Calculated properties

1. orthorhombic BaRu3Sn6 in Cmcm, No. 63, relaxed using the r2SCAN functional, c the shortest axis and b the longest: HSE06 + Boltzmann transport with a constant mean free path (remark: the same calculation in r2SCAN missed its lab check; so anisotropic that a polycrystal's value can lie far from the mean) ordinary Hall effect (OHE) coefficient in a weak a-axis magnetic field at 295 K (negative for electrons) 4.35 ×10⁻¹⁰ m³/C, ordinary RH (B ∥ b, B → 0, 295 K) 6.70 ×10⁻¹⁰ m³/C, ordinary part of the weak-field Hall coefficient at 295 K for H//c (RH < 0 if electron-like) 19.9 ×10⁻¹⁰ m³/C, low-field ordinary Hall constant at 295 K, averaged over field directions (positive if hole-like) 10.3 ×10⁻¹⁰ m³/C